DFT results

Calculations on Si_i in wurtzite gallium mononitride [P6_3mc, hexagonal] (charge +4, no free-carrier scattering, 1e20 defects/cm³, averaged over directions) with r²SCAN + T-matrix and Boltzmann transport (remark: this method missed its lab check on dopants that give free carriers; the defect's scattering is probably a little low) yield a lattice thermal conductivity κ_L at 300 K with the defect modeled as a massless force-constant perturbation of 78.9 W/(m·K).
Calculations on Fe_C in 4H-carborundum (4H polytype, quasi-cubic (k) C site, charge +2, 2 unpaired electrons, Fe relaxed off the site, no free-carrier scattering, 1e20 defects/cm³, averaged over directions) with PBEsol (partly with r²SCAN force constants) + T-matrix and Boltzmann transport (remark: the same calculation in r2SCAN missed its lab check on dopants that give free carriers; the defect's scattering is probably a little low; leaves out scattering by the defect's spin or reorientation; may not be converged in the phonon mesh; from a small supercell, whose images affect the defect strongly; rough, as it relaxed to another structure than r2SCAN's; that move may be an artifact of one k-point; sensitive to a small gap between the defect's levels) yield a lattice thermal conductivity κ_L at 300 K for a boundary mean free path of 20 nm of 20.3 W/(m·K), a lattice thermal conductivity κ_L at 300 K for a boundary mean free path of 100 nm of 35.6 W/(m·K) and a lattice thermal conductivity κ_L at 300 K for a boundary mean free path of 1000 nm of 53.6 W/(m·K).
Calculations on As on Al's site in wurtzite AlN [P63mc] (charge +2, no free-carrier scattering, 1e20 defects/cm³, averaged over directions) with r²SCAN + T-matrix and Boltzmann transport (remark: this method missed its lab check on dopants that give free carriers; the defect's scattering is probably a little low) yield a κ_L (300 K, defect IFC perturbation only) of 284 W/(m·K).
With PBEsol (partly with r²SCAN force constants) + T-matrix and Boltzmann transport, we obtain for S on As's site in zinc-blende GaAs [F-43m] (charge +1, no free-carrier scattering, 1e20 defects/cm³) (remark: the same calculation in r2SCAN missed its lab check on dopants that give free carriers; the defect's scattering is probably a little low) a κ_L (300 K, defect IFC perturbation only) of 32.7 W/(m·K).
Calculations on Ba_Al in alpha-aluminum(III) oxide [R-3c, rhombohedral] (charge -1, Ba relaxed off the site, no free-carrier scattering, 1e20 defects/cm³, averaged over directions) with PBEsol (partly with r²SCAN force constants) + T-matrix and Boltzmann transport (remark: the same calculation in r2SCAN missed its lab check on dopants that give free carriers) yield a LTC at 300 K with the defect modelled solely by its mass difference ΔM of 27.3 W/(m·K).
Calculations on H on O's site in monoclinic HfO2 [P21/c] (threefold O site, charge -1, H relaxed off the site, no free-carrier scattering, 1e20 defects/cm³, averaged over directions) with r²SCAN + T-matrix and Boltzmann transport (remark: this method missed its lab check on dopants that give free carriers; the change in the bonds probably reaches beyond the atoms calculated; the host's anharmonic force constants fit less well than usual) yield a LTC at 300 K with the defect modelled solely by its mass difference ΔM of 13.0 W/(m·K).
With PBEsol (partly with r²SCAN force constants) + T-matrix and Boltzmann transport, we obtain for O_Ge in diamond-cubic germanium [Fd-3m, cubic] (charge -1, 1 unpaired electron, O relaxed off the site, like an interstitial beside a vacancy, no free-carrier scattering, 1e20 defects/cm³) (remark: the same calculation in r2SCAN missed its lab check on dopants that give free carriers; leaves out scattering by the defect's spin or reorientation; from a small supercell, whose images affect the defect strongly; the host's gap nearly or wholly closes in this functional; rough, as an atom is too loosely held to be harmonic; the force constants are rough; sensitive to a small gap between the defect's levels) a LTC at 300 K with the defect modelled solely by its mass difference ΔM of 44.5 W/(m·K) and a κ_L (300 K, defect IFC perturbation only) of 16.2 W/(m·K).
With r²SCAN + T-matrix and Boltzmann transport, we obtain for Zn on Si's site in beta-Si3N4 [P63/m] (charge -2, no free-carrier scattering, 1e20 defects/cm³, averaged over directions) (remark: this method missed its lab check on dopants that give free carriers; may not be converged in the phonon mesh; this method makes the pure crystal's conductivity far too high) a LTC at 300 K with the defect modelled solely by its mass difference ΔM of 134 W/(m·K).
Calculations on As_Ga in zinc-blende gallium monophosphide [F-43m, cubic] (charge +2, no free-carrier scattering, 1e20 defects/cm³) with HSE06 (partly with r²SCAN force constants) + T-matrix and Boltzmann transport (remark: the same calculation in r2SCAN missed its lab check on dopants that give free carriers; the defect's scattering is probably a little low) yield a lattice thermal conductivity κ_L at 300 K for a boundary mean free path of 20 nm of 7.28 W/(m·K), a lattice thermal conductivity κ_L at 300 K for a boundary mean free path of 100 nm of 18.6 W/(m·K) and a lattice thermal conductivity κ_L at 300 K for a boundary mean free path of 1000 nm of 47.5 W/(m·K).
With HSE06 (partly with r²SCAN force constants) + T-matrix and Boltzmann transport, we obtain for Si on In's site in zinc-blende InP [F-43m] (charge +1, no free-carrier scattering, 1e20 defects/cm³) (remark: the same calculation in r2SCAN missed its lab check on dopants that give free carriers; the defect's scattering is probably a little low) a lattice thermal conductivity κ_L at 300 K for a boundary mean free path of 20 nm of 3.91 W/(m·K), a lattice thermal conductivity κ_L at 300 K for a boundary mean free path of 100 nm of 8.91 W/(m·K) and a lattice thermal conductivity κ_L at 300 K for a boundary mean free path of 1000 nm of 19.5 W/(m·K).
Calculations on In_Ga in β-gallium sesquioxide (octahedral Ga site, neutral, 1e20 defects/cm³, averaged over directions) with r²SCAN + T-matrix and Boltzmann transport (remark: this method missed its lab check) yield a LTC at 300 K with the defect modelled solely by its mass difference ΔM of 18.0 W/(m·K) and a κ_L (300 K, defect IFC perturbation only) of 17.9 W/(m·K).
With r²SCAN + T-matrix and Boltzmann transport, we obtain for Hf_In in IGZO (ZnInGaO4) [R3m, rhombohedral] (ordered model, charge +1, no free-carrier scattering, 1e20 defects/cm³, averaged over directions) (remark: this method missed its lab check on dopants that give free carriers; the defect's scattering is probably a little low; the real, disordered material conducts heat much less well) a κ_L (300 K, defect IFC perturbation only) of 23.6 W/(m·K).